First-principles data

| Crystal | Space group | System | Theory | Remark | Result |
|---|---|---|---|---|---|
| gaseous RhF2Cl | - | name: chlorodifluororhodium | PBE0-D3(BJ)//ωB97X-D3(BJ) | not checked against measurements | vertical IE 10.89 eV; adiabatic ionization energy (AIE) 10.82 eV; vertical electron affinity (VEA) 3.15 eV |
| tetragonal PbTiO3 | P4mm | In on Ti's site, with the pure elements as reservoirs | rev-vdW-DF2 with HSE06 band edges | not checked against measurements | formation energy with the Fermi level at midgap 5.14 eV; stable charge state q at midgap EF -1 e |
| melt-quenched amorphous InGaZnO₄ (quench rate 3 K/ps) | - | O atom (bonded to 3 In and 1 Ga; 3.23 Å from the defect) at an O vacancy holding two H (charge +2; as one H on metal and a hydroxyl; the missing O was bonded to 2 In and 1 Ga; nearest metals Ga at 1.9 Å, In at 2.0 Å, In at 2.3 Å, Ga at 3.3 Å and Zn at 3.6 Å) | LAK on r²SCAN geometries | such values missed their lab check; a learned potential made the glass | C_Q(¹⁷O) 4.52 MHz |
| diamond cubic elemental silicon | - | substitutional Zn impurity next to a substitutional Zn impurity (Zn(Si)–Zn(Si)), +1 charge state, S = 1/2, approximate C2h symmetry | r²SCAN on HSE06 geometries | probably depends on the cell's size; sensitive to the k-mesh | total silicon spin population 0.90 electrons; total zinc spin population 0.10 electrons |
| CH₂NCH₂* fragmentation step giving CH₂N* + CH₂* on a TiN(100) slab with an N/Ti mixed termination | - | - | harmonic transition-state theory on RPBE//rev-vdW-DF2 | - | base-10 logarithm of the forward reaction rate constant in s⁻¹ at 200 °C -3.4; base-10 logarithm of the forward reaction rate constant in s⁻¹ at 300 °C -0.3; base-10 logarithm of the forward reaction rate constant in s⁻¹ at 400 °C 1.9; log10 kb (s⁻¹ per site, unit coverages) at 300 °C 7.0 |
| Ta | Im-3m | Mn on Ta's site | DFT (PBEsol) | it's magnetic in only some functionals | local magnetic moment of the Mn defect atom, positive when parallel to the cell's total moment 0.00 Bohr magnetons |
| Ni substituting for one Si atom 4.2 Å beneath the Ru/Si-terminated (110) surface of CsCl-type RuSi | - | - | rev-vdW-DF2 | - | perpendicular height of nickel measured from the outermost atoms of the clean surface -4.25 Å; Ni displacement from the ideal lattice site 0.04 Å; nearest-neighbor Ni–Ru distance 2.53 Å; nearest-neighbor Ni–Si distance 2.86 Å; QTAIM charge of Ni 0.09 e; maximum atomic displacement d_max in the host 0.06 Å |
| dried a-SiO₂ with strained, exposed Si sites and 1.4 free OH/nm² | - | reaction [C2H6N]* + MoCl5 → Cl* + [C2H6N]MoCl4 at a full inhibitor layer of (dimethylamino)trimethylsilane (bound by SiMe3(NMe2) → SiC3H9* + C2H6N*; 0.7 per nm²), 1.45 nm² supercell, gas pressure 10 Pa | transition-state theory on rev-vdW-DF2//r²SCAN+rVV10 | not checked against measurements; one patch of a glass that a learned potential made; the slab has a lower form; with estimated vibrations | log10(net TOF / s⁻¹) at 250 °C, without competing reactions -9.1; log10(net TOF / s⁻¹) at 400 °C, without competing reactions -7.3; log10(net TOF / s⁻¹) at 550 °C, without competing reactions -6.2 |
| clean (111) surface of germanium in its 2×2 adatom reconstruction | - | neutral As atom on Ge's site, periodic surface cell, 1.66 nm² | r²SCAN+rVV10 | - | mean length of the As atom's bonds to the host (in an adatom's place) 2.67 Å; mean length of the As atom's bonds to the host (in the top atomic layer (a threefold site)) 2.46 Å; mean distance from As in the second atomic layer to its bonded host neighbours 2.55 Å; mean As–host bond length with As two atomic layers below the topmost layer 2.45 Å; d_avg of the As–host bonds with As in atomic layer 6 2.48 Å |
| coherent epitaxial Nb film on Rh(110) | - | - | rev-vdW-DF2 | the same calculation in r2SCAN+rVV10 missed its lab check on wetting | layer 1 addition energy per atom, relative to the equilibrium bulk metal (negative: wets) -0.60 eV; energy change per atom on transferring metal from its unstrained bulk to monolayer 2 0.22 eV; energy change per atom on transferring metal from its unstrained bulk to monolayer 3 0.20 eV; change in surface free energy from the first ML at 0 K, with the metal chemical potential set to the bulk metal -0.94 J/m2; energy of the substrate-capped first monolayer relative to the uncapped overlayer, per film atom -0.76 eV |
| H-doped perovskite BaTiO₃ (2 interstitial H, 1 Ba-site vacancy in 8 formula units) | - | stress-free P1 cell, most stable ordering found, pseudocubic frame with a ≤ b ≤ c, single-domain state at 0 K, strain held fixed | DFT (PBEsol) | the same calculation in r2SCAN+rVV10 missed its lab check; the cell is polar, so this may be a frozen ferroelectric's response | mean zero-frequency dielectric permittivity ε(0) 56.2; static k-value in the a direction 106; static permittivity εb 32.7; c-axis static κ 30.2 |
| zincblende Si₀.₅Ge₀.₅ | - | Ge vacancy next to interstitial F (V(Ge)–Fᵢ), ordered alloy, total magnetic moment 2 μB for q = -1 and 1 μB for q = -2 | HISS | the spin is unsure; such values missed their lab check | 0 K emission peak width (FWHM) for capture of a VBM hole by the -2 charge state 0.10 eV |
| gas-phase reaction TaCl4(acac) → TaCl4 + acac | - | acac: acetylacetonato | ωB97M(2)//PBE0-D3(BJ) | not checked against measurements | BDE_298 420.8 kJ mol⁻¹ |
| Si-substituted Pbca ZrO₂ (antipolar orthorhombic), Si/(all cations) = 6.25% | - | epitaxially strained to the (001) plane of the polar phase at -2% biaxial strain, in its own lowest-energy orientation, single Zr₃₀Si₂O₆₄ SQS | r²SCAN+rVV10 | not checked against measurements | calculated energy band gap (counting any defect levels) 4.00 eV |
| single gas-phase pair of neutral Ba and Re atoms | - | lowest electronic state identified | scalar-relativistic r²SCAN | - | E_HOMO at R = 0.4 Å -3.70 eV; E_HOMO at R = 0.45 Å -2.75 eV; E_HOMO at R = 0.5 Å -2.53 eV; E_HOMO at R = 0.6 Å -2.56 eV; E_HOMO at R = 0.7 Å -3.69 eV; E_HOMO at R = 0.8 Å -2.19 eV |
| amorphous HfO2 with 6.7 OH per nm² | - | reaction O-H* + HfCp(NMe2)3 → O-Hf(C5H5)(NMe2)2* + HNMe2 (HfCp(NMe2)3 = (cyclopentadienyl)tris(dimethylamido)hafnium) at a full inhibitor layer of ethanethiol (bound by EtSH + OH* → C2H5S* + H2O; 3.3 per nm²), less one molecule per cell,, 1.19 nm² cell | r²SCAN+rVV10 | not checked against measurements; one patch of a glass that a learned potential made | energy of the separated products relative to the separated reactants -1.15 eV |